First-principles data

At the r²SCAN ΔSCF level, Mg on Zn's site next to Sn on In's site in InGaZnO4 (space group P2/m) (Ga and Zn ordered in rows, charge +1, on the In site with 6 O at 2.17 to 2.23 Å, atom: Mg with 5 O at 1.96 to 2.19 Å, part of the defect) (remark: such values missed their lab check, which had only other elements; the frozen core may make Mg's shifts 10 to 20% too large) shows a core-level Mg 2p binding-energy shift (relative to Mg on Zn's site at charge 0) of 0.32 eV, an initial-state part of the Mg 2p shift (relative to Mg on Zn's site at charge 0) of 0.31 eV and a final-state (screening) part of the Mg 2p shift (relative to Mg on Zn's site at charge 0) of 0.01 eV.
According to PBEsol ΔSCF on r²SCAN geometries, a vacancy of Mg next to interstitial H in MgO (space group Fm-3m) (charge -1, atom: Mg with 6 O at 1.99 to 2.11 Å, 4.2 Å from the defect) (remark: such values missed their lab check, which had only other elements; the frozen core may make Mg's shifts 10 to 20% too large) has a core-level Mg 2p binding-energy shift (relative to the perfect crystal) of -0.65 eV.
According to PBEsol ΔSCF on r²SCAN geometries, Al on Si's site next to Mg on Si's site in α-quartz SiO2 (space group P3221) (charge -1, atom: Mg with 4 O at 1.80 to 2.02 Å, part of the defect) (remark: such values missed their lab check, which had only other elements; the frozen core may make Mg's shifts 10 to 20% too large) has a core-level Mg 2p binding-energy shift (relative to Mg on Si's site at charge -2) of 2.82 eV.